GeSi3O8 (No. 149), P312-type order, 50% pairs of dissimilar atoms / DFT (PBE) (remark: doubtful: it includes the strain energy of another functional's geometry) / energy difference ΔE with respect to the P3 ordered configuration: 0.072 meV per atom